Calculated properties

Calculations on the reaction O-H* + HfCl4 → O-HfCl3* + HCl at a full inhibitor layer of acetic acid (bound by AcOH + OH* → C2H3O2* + H2O; 3.4 per nm²) on a-SiO2 (4.1 OH/nm²) (lateral cell area 1.45 nm², under 10 Pa of gas) with transition-state theory on optB88-vdW//r2SCAN+rVV10 (remark: not checked against measurements; one patch of a glass that a learned potential made; the slab has a lower form; with estimated vibrations) yield a log10 of the net rate per site in s⁻¹, ignoring competing reactions (150 °C) of -0.8, a log10 of the net rate per site in s⁻¹, ignoring competing reactions (250 °C) of 1.2 and a log10 of the net rate per site in s⁻¹, ignoring competing reactions (350 °C) of 1.0. Calculations on the reaction O-H* + Ru(C6H6)(chd) → O-Ru(chd)(C6H6·H)* (Ru(C6H6)(chd) = (benzene)(1,3-cyclohexadiene)ruthenium) on amorphous Al2O3 with 7.2 OH per nm² (1.11 nm² cell, gas at 10 Pa) with transition-state theory on ωB97M-V//r2SCAN+rVV10 (remark: r2SCAN+rVV10 missed its lab check on sticking probabilities; a lower path may exist; includes a surface proton's move; one patch of a glass that a learned potential made; the product can fall back, so it assumes a further step that takes 1 s; the slab has a lower form; with estimated vibrations) yield a log10 of the net rate per site in s⁻¹, ignoring competing reactions (150 °C) of -19.3, a log10 of the net rate per site in s⁻¹, ignoring competing reactions (250 °C) of -16.3, a log10 of the net rate per site in s⁻¹, ignoring competing reactions (350 °C) of -15.7 and a log10 of the net rate per site in s⁻¹, ignoring competing reactions (450 °C) of -15.7. With transition-state theory on optB88-vdW//r2SCAN+rVV10, we obtain for the reaction N-H* + SiH3(nBu) → N-SiH2(nBu)* + H2 (SiH3(nBu) = butylsilane) on amorphous Si3N4 with surface densities of 4.3 NH2 and 4.3 NH per nm² (lateral cell area 1.16 nm², under 10 Pa of gas) (remark: r2SCAN+rVV10 missed its lab check on sticking probabilities; its edge-sharing tetrahedra may be unusually reactive; one patch of a glass that a learned potential made; the slab has a lower form) a log10 of the net rate per site in s⁻¹, ignoring competing reactions (150 °C) of -10.4, a log10 of the net rate per site in s⁻¹, ignoring competing reactions (250 °C) of -8.7, a log10 of the net rate per site in s⁻¹, ignoring competing reactions (350 °C) of -7.6 and a log10 of the net rate per site in s⁻¹, ignoring competing reactions (450 °C) of -6.7. With transition-state theory on rev-vdW-DF2//r2SCAN+rVV10, we obtain for the reaction [C5H14NSi]* + AlMe3 → Me* + [C5H14NSi]AlMe2* (AlMe3 = trimethylaluminium) at a full inhibitor layer of (dimethylamino)trimethylsilane (bound by SiMe3(NMe2) → SiC5H14N* + ½ H2; 2.0 per nm²) on pristine W(110) (lateral cell area 1.48 nm², under 10 Pa of gas) (remark: not checked against measurements; from a constrained structure, not a true saddle; other bonds change too; the product can fall back, so it assumes a further step that takes 1 s; with estimated vibrations) a log10 of the net rate per site in s⁻¹, ignoring competing reactions (150 °C) of 0.7, a log10 of the net rate per site in s⁻¹, ignoring competing reactions (250 °C) of -2.1 and a log10 of the net rate per site in s⁻¹, ignoring competing reactions (350 °C) of -4.2.